DFT results

At the r2SCAN with hybrid band edges level, a-Ca0.8B0.2O1.1 on a GaN substrate (remark: a learned potential made the glass) shows a valence band offset (VBO, barrier for holes from GaN into Ca0.8B0.2O1.1) of 0.832 eV.